{"compound": "Ga4AlBN6", "space_group": "R3", "system": "+1% uniaxial strain along [0001]", "method": "HSE06+BSE", "refractive index at 589 nm with excitons": 2.316}
{"compound": "YScO3", "space_group": "Imma", "system": "at 10 GPa", "method": "HSE06+BSE", "refractive index at 589 nm with excitons": 2.160}
{"compound": "SiSnO4", "space_group": "P21/c", "method": "HSE06+BSE", "refractive index at 589 nm with excitons": 1.944}
{"compound": "4H-SiC", "space_group": "P6_3mc", "system": "at 15 GPa", "method": "G0W0+BSE", "refractive index at 589 nm with excitons": 2.571, "measured": "SiC (4H, P63mc) at ambient pressure: refractive index 2.698 (at 498 nm)"}
{"compound": "MgBi2HfO6", "space_group": "R3", "method": "HSE06+BSE", "refractive index at 589 nm with excitons": 2.484}
{"compound": "4H-ZnS", "system": "+2.4% uniaxial strain along [11-20], other dimensions held", "method": "HSE06+BSE", "refractive index at 589 nm with excitons": 2.575, "measured": "unstrained ZnS (phase not stated): refractive index 2.4 (approximate)"}
{"compound": "ordered Ga0.875Al0.125N", "space_group": "P3m1", "method": "HSE06+BSE", "refractive index at 589 nm with excitons": 2.340}
{"compound": "SrAlInSnO6", "space_group": "R3", "system": "+2% biaxial strain in the (11-20) plane", "method": "HSE06+BSE", "refractive index at 589 nm with excitons": 1.954}
{"compound": "MgO", "system": "+1.5% uniaxial strain along [111]", "method": "HSE06+BSE", "refractive index at 589 nm with excitons": 1.857, "measured": "unstrained MgO (Fm-3m): refractive index 1.74 (mean index)"}
{"compound": "H2CdO2", "space_group": "Cm", "system": "+3% biaxial strain in the (001) plane, other dimensions held", "method": "G0W0+BSE", "refractive index at 589 nm with excitons": 1.904, "measured": "unstrained H2CdO2 (P-3m1): refractive index 1.7 (at 589 nm, along c)"}
{"compound": "RbBeCl3", "space_group": "Cmc2_1", "method": "HSE06+BSE", "refractive index at 589 nm with excitons": 1.754}
{"compound": "AlN", "space_group": "F-43m", "method": "HSE06+BSE", "refractive index at 589 nm with excitons": 2.264, "measured": "AlN (P63mc): refractive index 2.15 (at 413.3 nm)"}